DFT results

DFT (r2SCAN) gives monoclinic Na3Tm2YO6 (space group C2/m) an occupation n_5d per Tm atom of 1.3, an occupied Tm 5d band center relative to the valence band maximum of -1.79 eV, an occupation n_4d per Y atom of 1.3, an occupied Y 4d band center relative to the valence band maximum of -1.76 eV, an occupation n_2p per O atom of 5.0 and an occupied O 2p band center relative to the valence band maximum of -1.18 eV.
r²SCAN+rVV10 gives monoclinic K3Pa2NpSe6 (space group C2/m) a magnetic moment of 0.00 μB per atom.
DFT (r2SCAN) gives aluminate sodalite Ca4Al6O12Te a computed direct gap Eg,dir with spin-orbit coupling included of 3.48 eV.
r²SCAN+U gives tetragonal CaBiFe2O6 (space group I4mm) a first-neighbor distance r(Fe–O) of 1.82 Å, a first-neighbor distance r(Bi–O) of 2.29 Å and a first-neighbor distance r(Ca–O) of 2.50 Å.
DFT (r2SCAN) predicts that cubic RuPdGa2 (space group Fm-3m) has an occupation n_4d per Ru atom of 7.6, a centroid of the occupied Ru 4d PDOS (EF = 0) of -2.52 eV, an occupation n_4d per Pd atom of 9.2, a centroid of the occupied Pd 4d PDOS (EF = 0) of -4.34 eV, an occupation n_4s per Ga atom of 1.0 and a centroid of the occupied Ga 4s PDOS (EF = 0) of -8.09 eV.
r²SCAN+rVV10 predicts that monoclinic GaIrSe3 (space group P2_1/m) has an E_above_hull of 88 meV per atom, a cohesive energy of the solid of 4.19 eV/atom, a ρ of 7.21 g/cm³ and a formation energy with SOC of -0.446 eV/atom.
DFT (r2SCAN) gives tetragonal BaMgIn3 (space group I4mm) an ε2^inter(3 eV) of 13 and an ε2^inter(5 eV) of 3.0.
DFT (r2SCAN) gives tetragonal MnRh4Al3 (space group I4/mmm) a plasma frequency ωp of 4.28 eV, a root-mean-square Fermi velocity of 7.83 ×10⁵ m/s, a ρλ of 21.4 ×10⁻¹⁶ Ω m², an ωp,min of 3.94 eV, a max. plasma freq. of 4.43 eV and a resistivity–mean free path product along the best axis of 20.0 ×10⁻¹⁶ Ω m².
DFT (r2SCAN) predicts that Ca3Zn6Sn5 (space group Pmmn) has a computed band-gap energy of 0.00 eV.
DFT (r2SCAN) gives rhombohedral LaPdAg2In4 (space group R-3m) a C11 of 128 GPa, a C12 of 68.7 GPa, a C13 of 49.6 GPa, a C33 of 87.0 GPa, a C44 of 22.3 GPa and a C14 of -16.3 GPa.
DFT (r2SCAN) gives rhombohedral V3Cr3Ga2 (space group R32) a C11 of 230 GPa, a C12 of 64.3 GPa, a C13 of 40.9 GPa, a C33 of 255 GPa, a C44 of 81.7 GPa and a C14 of 10.4 GPa.
r²SCAN+U predicts that triclinic Mn5OF11 (space group P1) has an E_above_hull of 63 meV per atom and a ρ of 3.65 g/cm³.
r²SCAN+rVV10 gives C3H10N10O (space group P-1) a C11 of 19.4 GPa, a C12 of 10.0 GPa, a C13 of 11.9 GPa, a C22 of 54.5 GPa, a C23 of 15.0 GPa and a C33 of 47.7 GPa.
r²SCAN+rVV10 predicts that trigonal Sr9Bi3N2 (space group P-3m1) has an unscreened Drude plasma frequency ħω_p of 2.09 eV, a lowest of the three principal unscreened plasma energies of 2.02 eV, a lowest bulk plasmon energy of 9.94 eV, a percentage of solar radiation absorbed by an opaque slab of 69 %, a fraction of daylight transmitted by a 10-nm-thick film of 66 % and a spectral extent of optical hyperbolicity of 0.00 eV.
DFT (r2SCAN) predicts that ScNb4S8 (space group P63/mmc) has a first-neighbor distance r(Nb–S) of 2.45 Å and a first-neighbor distance r(Sc–S) of 2.57 Å.
DFT (r2SCAN) predicts that tetragonal HoCuP2 (space group P4/nmm) has a mean ε2 over 800–2500 nm (interband only, no Drude term) of 15.